{"compound": "scission of the In-N bond in [In(OH)₃-NH₂]⁻ (a model cluster for InN in alkaline media) by OH⁻ in aqueous solution", "system": "microsolvated by 3 additional H2O, c(etchant) = 1 mol/L, bond hydrolysis", "method": "ωB97M-V/SMD//B3LYP-D4", "remark": "this method missed its lab check; continuum solvation is poor at so high a charge; includes the metal's uptake of water; the metal may hold too few waters", "free energy of the pre-reaction complex with respect to the isolated reactants at 25 °C [kJ mol⁻¹]": -34.7, "Gibbs energy of the activated complex for indium–nitrogen bond rupture minus that of the isolated reactants at 25 °C [kJ mol⁻¹]": -12.6, "Gibbs free energy change from the separated reactants to the product complex at 25 °C [kJ mol⁻¹]": -24.9}
{"compound": "aqueous cleavage of the Si-H bond of Si(OSiH3)(SiH3)2-H (a cluster model of silicon's native oxide) by water", "system": "associative mechanism, in pure water, 3 extra water molecules treated explicitly", "method": "ωB97M-V/SMD//B3LYP-D4", "remark": "this method missed its lab check", "free energy of the pre-reaction complex with respect to the isolated reactants at 25 °C [kJ mol⁻¹]": 24.1, "Gibbs free energy of the intermediate (adduct) relative to the separated reactants at 25 °C [kJ mol⁻¹]": 92.8, "G_rel of the second TS (Si–H bond rupture with H transfer, 25 °C, zero at the isolated reactants) [kJ mol⁻¹]": 93.9, "Gibbs free energy change from the separated reactants to the product complex at 25 °C [kJ mol⁻¹]": -59.5}